Computed values

ordered Na$_{0.5}$Li$_{0.5}$S (P6$_{3}$/mmc), +2.25% biaxial strain in the (0001) plane by LDA → mean electron effective mass 0.38 electron masses
lithium aluminum disulfide (P3m1) by SevenNet-l3i5 (machine-learned potential) → shear modulus (Hill average) 9.11 GPa, Young's modulus (Hill average) 24.11 GPa, elastic constant C11 47.69 GPa, elastic constant C12 27.78 GPa, elastic constant C13 11.52 GPa, elastic constant C33 25.57 GPa
Hf$_{2}$Ta$_{3}$C$_{5}$ (R-3m) by r2SCAN → lattice constant a 3.199 Å, lattice constant c 39.27 Å, density 13.74 g/cm³, mean distance to the nearest neighbour 2.253 Å
Mg$_{2}$PbSnS$_{4}$ (Cmmm) by r2SCAN → density 4.718 g/cm³, mean distance to the nearest neighbour 2.787 Å, lattice constant a 7.945 Å, lattice constant b 11.22 Å, lattice constant c 3.971 Å, mean distance from the Mg site to its 6 nearest neighbours 2.807 Å
ordered MnTe$_{0.5}$Se$_{0.5}$ (P3m1) by PBEsol → volume 27.5 Å³ per atom
HoInV2O8 (P4/nnc) by r2SCAN (remark: 4f levels left out) → theoretical gap between filled and empty bands at the mesh's k-points, which can be wider than the band gap (0 if under 0.1 eV) 1.52 eV
CdHgSSe (R3m) by LAK → formation energy -0.46 eV per atom
zinc-blende GeC (F-43m) by r2SCAN → shear modulus (Hill average) 161.2 GPa, Young's modulus (Hill average) 376.0 GPa, elastic constant C11 338.4 GPa, elastic constant C12 112.4 GPa, elastic constant C44 204.6 GPa
η2-AlCu, -0.8% uniaxial strain along [100] by LDA → density of states within about 0.2 eV of the Fermi level 0.204 states/eV per atom
LiNa$_{2}$CuSe$_{2}$ (P-6m2) by PBEsol0 → theoretical band gap 2.15 eV
NbBiO$_{5}$ (Cc) by optB88-vdW → mean electron effective mass 0.72 electron masses
Ge$_{6}$Si$_{5}$C (P3m1), -2.4% biaxial strain in the (11-20) plane, other dimensions held by SevenNet-0 (machine-learned potential) → energy relative to the unstrained cell 13.17 meV/atom, mean in-plane stress, positive in tension -4.569 GPa